Calculated properties

α-Al2O3 in R-3c, C on O's site next to interstitial Cu, charge +1, spin 1, about C1 symmetry, nucleus: Cu with 1 C at 1.89 Å, 5 O at 1.98 to 2.11 Å and 2 Al at 2.21 to 2.27 Å, part of the defect, 1.89 Å from the atom with the most spin | PBEsol on HSE06 geometries (remark: not checked against measurements) | quadrupole coupling eQVzz/h of ⁶³Cu -41.6 MHz